Calculated properties

Within GGA-PBEsol, interstitial C next to a vacancy of Lu in Al2Lu in Fd-3m (remark: not checked against measurements; a host atom left its site as it relaxed) is found to have a formation energy relative to the most stable C site in the extreme Al-rich limit, where a native defect has zero formation energy of 0.67 eV, a formation energy relative to the most stable C site in the extreme Lu-rich limit, where a native defect has zero formation energy of 2.71 eV and a formation energy relative to the most stable C site, at the midpoint of the chemical potential range of 1.69 eV.